alpha-quartz SiO2 [P3221], Al on Si's site next to interstitial Cu, in its lowest form at each charge / HSE (remark: the supercell may bias an open shell's anisotropy; not checked against measurements) / slope of the formation energy with tensile biaxial strain in the (001) plane (charge +1, Fermi level at the valence band top): -78 meV/% / slope of the formation energy with tensile strain under uniaxial stress along [100] (charge +1, Fermi level at the valence band top, minimum over orientations): -73 meV/% / slope of the formation energy with tensile strain under uniaxial stress along [100] (charge +1, Fermi level at the valence band top, maximum over orientations): -17 meV/%
tetragonal germanium oxide, point defect Nb_Ge, in its lowest form at each charge / HSE (remark: the supercell may bias an open shell's anisotropy; not checked against measurements) / slope of the formation energy with tensile biaxial strain in the (001) plane (charge 0): -86 meV/% / slope of the formation energy with tensile strain under uniaxial stress along [100] (charge 0): -24 meV/%
monoclinic hafnium dioxide, Ba_Hf–Nb_Hf center, in its lowest form at each charge / DD-r²SCAN (remark: the pair may not be bound; the supercell may bias an open shell's anisotropy; not checked against measurements) / slope of the formation energy with tensile biaxial strain in the (001) plane (charge -3, Fermi level at the valence band top): -510 meV/% / slope of the formation energy with tensile strain under uniaxial stress along [100] (charge -3, Fermi level at the valence band top): -253 meV/%
baddeleyite (zirconium oxide), F_O–Nb_Zr center, in its lowest form at each charge / r²SCAN (remark: the supercell may bias an open shell's anisotropy; not checked against measurements) / slope of the formation energy with tensile biaxial strain in the (001) plane (charge 0): 10 meV/% / slope of the formation energy with tensile strain under uniaxial stress along [100] (charge 0): -22 meV/%
α-Al2O3 [R-3c], interstitial Ta, in its lowest form at each charge / HSE (remark: the supercell may bias an open shell's anisotropy; not checked against measurements) / slope of the formation energy with tensile biaxial strain in the (001) plane (charge +1, Fermi level at the valence band top): -476 meV/% / slope of the formation energy with tensile strain under uniaxial stress along [100] (charge +1, Fermi level at the valence band top): -167 meV/%